Calculated properties

[SevenNet-l3i5 (machine-learned potential)] MgZr4Zn [P4/mmm], (110) surface, 8.9 Å film: E_surf = 1.03 J/m^2
[hybrid DFT (HSE06)] Ba7YAu2Ga2 [Imma], far pair: average DOS within approximately ±0.4 eV of the Fermi level = 0.798 states/eV per atom
[r2SCAN+D3(BJ)] AsP [No. 12], 2D form, 1-layer: ΔH_f = 0.14 eV/atom
[DFT (r2SCAN)] Sr2CaBN3 [P4/mmm], (110) surface, 7.8 Å film: theoretical band gap = 1.35 eV